DFT-r2SCAN run on NbMo4 (No. 166) finished: computed E_gap = 0.00 eV